DFT results

| crystal | symmetry | method | result |
|---|---|---|---|
| MoReS8Ta2 | Cm | PBE+D3(BJ) | Mo–neighbour distance averaged over the 6 closest atoms 2.413 Å; Re–neighbour distance averaged over the 6 closest atoms 2.397 Å |
| MoW2S6 | Cm | PBE+D3(BJ) | Mo–neighbour distance averaged over the 6 closest atoms 2.406 Å; W–neighbour distance averaged over the 6 closest atoms 2.404 Å |
| W2Mo2S7Se | Pm | PBE+D3(BJ) | Mo–neighbour distance averaged over the 6 closest atoms 2.424 Å |
| B4CoCr2FeMo2 | P2/m | GGA-PBE | Mo–neighbour distance averaged over the 6 closest atoms 2.303 Å; Cr–neighbour distance averaged over the 6 closest atoms 2.236 Å |